We ran rev-vdW-DF2 on the band of the O-H stretch of OH bonded to Si (one mode per cell) at the reacting site after the step O-HfBr3* + H → O-HfBr2* + HBr (earlier: HfBr4 binds at O-H and loses Br as HBr) on (101) surface of α-cristobalite SiO2 with 4.9 Q³ silanols/nm² (cell covering 1.6 square nanometres) (remark: not checked against measurements; the product may have lower forms) and found that its IIR per cell (E ⊥ surface) is 43 km/mol. When the band of the symmetric C-H stretch of CH3 bonded to three Ru (one mode per cell) at the reacting site before the step Me* → CH2* + H* (earlier: Me is adsorbed alone) on Ru(0001) (clean) (cell covering 1.0 square nanometres) is calculated with PBEsol (remark: not checked against measurements), the IIR per cell (E ⊥ surface) is 0.2 km/mol. We ran r2SCAN+rVV10 on the band of the C-C stretch of CH bonded to two C and Ru (mixed with the skeletal bend at CH bonded to two C and Ru; C-C stretch of CH2 bonded to two C; the lower in wavenumber of 2 such; one mode per cell) at the reacting site after the step Ru(chd)(CO)3 → Ru(chd)(CO)2* + CO (chd = 1,3-cyclohexadiene) on NH2/NH-terminated β-Si3N4(0001) (6.0 NH2 nm⁻², 6.0 NH nm⁻²) (cell covering 1.5 square nanometres) (remark: not checked against measurements; the product may have lower forms) and found that its IIR per cell (E ⊥ surface) is 0.2 km/mol. When the band of the antisymmetric deformation of SiH3 bonded to Ge (2 modes per cell) at the reacting site after the step SiH4(g) → SiH3* + H* (at neighbouring atoms of two dimers in one row (bare Si and bare Ge)) on clean Si(001)-2×1 (2.4 nm² cell) is calculated with r2SCAN+rVV10 (remark: not checked against measurements; the product may have lower forms), the IIR per cell (E ⊥ surface) is 1.6 km/mol. We ran rev-vdW-DF2 on the band of the O-H stretch of weakly hydrogen-bonded OH bonded to three La (the higher in wavenumber of 2 such; one mode per cell) at the reacting site before the step O-H* + O-HfCl3* → (O)2HfCl2* + HCl (earlier: HfCl4 binds at O-H and loses Cl as HCl) on (0001)-oriented hexagonal La2O3 with a hydroxylated surface (OH coverage: 10.0 nm⁻²) (cell covering 1.2 square nanometres) (remark: not checked against measurements; one of several forms of this termination) and found that its IIR per cell (E ⊥ surface) is 25 km/mol. We ran r2SCAN+rVV10 on the band of the torsion of CH3 bonded to C (3 modes per cell) at the reacting site after the step SiH3(NiPr2) → SiH3* + NiPr2* on Mo(110) (clean) (cell covering 1.1 square nanometres) (remark: not checked against measurements; the product may have lower forms) and found that its IIR per cell (E ⊥ surface) is 0.0 km/mol. We ran PBEsol on the band of the antisymmetric Al-C stretch of CH3 bonded to Al (mixed with the skeletal bend at Al bonded to two C and two O; one mode per cell) at the reacting site after the step O-H* + AlMe3 → O-AlMe2* + CH4 on a-InGaZnO4 surface at a coverage of 6.9 OH/nm² (cell covering 1.2 square nanometres) (remark: not checked against measurements; one small patch, and a learned potential made the glass; the product may have lower forms; rough, from few k-points) and found that its IIR per cell (in-plane, x + y) is 180 km/mol. We ran PBEsol on the band of the C-C stretch of CH3 bonded to C (mixed with the rock of CH3 bonded to C; one mode per cell) at the reacting site after the step O-H* + Ru(EtCp)2 → O-Ru(EtCp)* + EtCpH on hydroxylated α-Al2O3(0001) surface with 15.3 bridging OH groups per nm² (cell covering 1.4 square nanometres) (remark: not checked against measurements; the product may have lower forms) and found that its IIR per cell (E ⊥ surface) is 0.0 km/mol. We ran r2SCAN+rVV10 on the band of the umbrella of CH3 bonded to Pt (the lower in wavenumber of 2 such; 2 modes per cell) at the reacting site after the step Pt(MeCp)Me3 → C9H15Pt* + H* (Pt(MeCp)Me3 dissociates at a C-H bond of the ring's methyl) on bare Ir(111) (1.0 nm² cell) (remark: not checked against measurements; the product may have lower forms) and found that its IIR per cell (E ⊥ surface) is 0.1 km/mol. We ran r2SCAN+rVV10 on the band of the umbrella of SiH3 bonded to Si (one mode per cell) at the reacting site after the step Si2H6(g) → Si2H5* + H* (at neighbouring atoms of two dimers in one row (bare Ge and bare Ge)) on clean Ge(001)-(2×1) surface (cell covering 2.6 square nanometres) (remark: not checked against measurements; the product may have lower forms) and found that its IIR per cell (E ⊥ surface) is 0.7 km/mol. We ran PBEsol on the band of the symmetric Hf-O stretch of OH bonded to two Hf (mixed with the symmetric Hf-O stretch of O bonded to two Hf; 3 modes per cell) at the reacting site before the step (O)2HfCl2* + H2O → (O)2HfCl(OH)* + HCl (earlier: HfCl4 binds at O-H and loses Cl as HCl, then the grafted group loses Cl as HCl to another O-H) on hydroxyl-terminated monoclinic HfO2(-111) with 2.3 terminal and 2.3 bridged OH per nm² (cell covering 1.3 square nanometres) (remark: not checked against measurements; less sure, as it couples to atoms that were held) and found that its IIR per cell (E ⊥ surface) is 28 km/mol. When the band of the rock of NH2 bonded to Ga (4 modes per cell) at the reacting site before the step N-H* + HfCl4 → N-HfCl3* + HCl on GaN(10-10) surface with each top-layer Ga capped by one NH2 and each top-layer N by one H (cell covering 1.0 square nanometres) is calculated with PBEsol (remark: not checked against measurements; rough, from few k-points), the IIR per cell (in-plane, x + y) is 280 km/mol.